First-principles data

| formula | system | theory | remark | activation barrier from the separately adsorbed reactants [eV] |
|---|---|---|---|---|
| surface reaction RuH₂(PF₃)₄* + H* → RuH(PF₃)₄* + H₂* on the Ru/Si-terminated (110) surface of CsCl-type RuSi | - | RPBE//rev-vdW-DF2 | only an estimate, as no saddle converged | 0.47 |
| reaction Mo(acac)* + O* → Mo* + CH3C(O)2CHC(CH3)O* on Mo(321) | acac: acetylacetonate | rev-vdW-DF2 | this method missed its lab check; the barrier may be too low, as DFT didn't follow the whole path | 2.77 |
| elementary step Rh(CH₂CHCH₂)₃* + O* → Rh(CH₂CHCH₂)₂(CH₂CHCH)* + OH* on Rh(111) | - | r2SCAN+rVV10//rev-vdW-DF2 | the same calculation in rev-vdW-DF2 missed its lab check; a lower path, on which other bonds change too, may exist; the slab's lower magnetic state isn't used | 0.81 |
| the reaction Ru(cymene)(chd)* + O* → Ru(cyclo[CH2CHCHCHCHCH])(cymene)* + OH* on Ru(0001) | chd: 1,3-cyclohexadiene, cymene: p-cymene | rev-vdW-DF2 | this method missed its lab check | 1.85 |
| Al(CH₃)₂Cl* + RuCl₄* → Al(CH₃)₂Cl₂* + RuCl₃* step on the (100) surface of RuAl with Al termination | - | rev-vdW-DF2 | this method missed its lab check; close to its periodic image, so may depend on the cell's size; further bonds break past the saddle | 0.75 |
| elementary step CH₃N(C)CH₂CNCH* + O* → CH₃N(C)CH₂CNC* + OH* on Ni(111) | - | optB88-vdW//rev-vdW-DF2 | the same calculation in rev-vdW-DF2 missed its lab check | 1.32 |
| NH₃(a) + O(a) → NH₂(a) + OH(a) on TaSi₂(10-12) (Si-terminated) | - | RPBE//rev-vdW-DF2 | the surface itself rearranges; the barrier may be too low, as DFT didn't follow the whole path | 0.74 |
| reaction SiN(CH3)2* + H* → HN(CH3)2* + Si* on Si-terminated MnP-type RhSi(011) (axes b < a < c) | - | RPBE//rev-vdW-DF2 | only an estimate, as no saddle converged | 0.64 |
| the reaction AlI3* + CoCl2* → AlClI3* + CoCl* on Al/Co-terminated CoAl(110) | - | RPBE//rev-vdW-DF2 | an adsorbate has partly split; close to its periodic image, so may depend on the cell's size; only an estimate, as no saddle converged | 0.68 |
| Al(CH₃)₂Cl(ads) + TiF₄(ads) → Al(CH₃)₂ClF(ads) + TiF₃(ads) on Al-terminated γ-TiAl(110) | - | RPBE//rev-vdW-DF2 | a much lower path may exist | 1.51 |
| reaction of adsorbed cyclo[CH(O)CHCHCHCHCHCHCH] with adsorbed O to adsorbed cyclo[C(O)CHCHCHCHCHCHCH] and OH on Cu(111) | - | RPBE//rev-vdW-DF2 | - | 0.54 |
| reaction of adsorbed cyclo[C(CCH)CCHCHCH] with adsorbed O to adsorbed cyclo[C(CCH)CCCHCH] and OH on Ir(211) | - | r2SCAN+rVV10//rev-vdW-DF2 | the same calculation in rev-vdW-DF2 missed its lab check; the barrier may be too low, as DFT didn't follow the whole path | 1.94 |